{"compound": "HfRuGa", "space_group": "P-62m", "method": "PBEsol", "density [g/cm³]": 12.22, "energy above competing phases [meV/atom]": -15, "states at Fermi level [per eV per atom]": 0.26}
{"compound": "Y2ZrO5", "space_group": "Pnma", "method": "r2SCAN", "density [g/cm³]": 6.15, "energy above competing phases [meV/atom]": 30, "cohesive energy [eV/atom]": 7.34}